Compound	Space group	Case	Functional	Remark	Result	measured
RuNiAl2	No. 225	-	LDA	doubtful: it includes the strain energy of another functional's geometry	heat of formation -0.68 eV/atom	-
orthorhombic CuGeO3	Pmma	-0.5% biaxial strain in the (001) plane	MGGAC	not the ground state	magnetization M 0.20 μB per atom	-
La2MgScNi4Ga4	No. 12	-	PBEsol	-	B0 93 GPa	-
Sc2Se3	No. 71	+1% axial strain along [010] at fixed cross-section	LAK	-	theoretical electronic band gap 1.32 eV	unstrained Sc2Se3 (Fddd): band gap 2.13 eV
CuCdGaS3	No. 8	-	HSE06	-	theoretical electronic band gap 1.41 eV	-
ScIr2NiB	No. 123	-	PBEsol	-	theoretical electronic band gap 0.00 eV	-
CaZrHf2O7	No. 5	ε_biax = +1% in the (001) plane	HSE06	-	theoretical lowest direct band-gap energy E_dir 6.261 eV; E_strain 1.911 meV atom⁻¹; average in-plane stress (tensile positive) 1.958 GPa	-
LiCdPO4	No. 82	-	GW (G₀W₀@r2SCAN)	-	theoretical electronic band gap 6.03 eV	-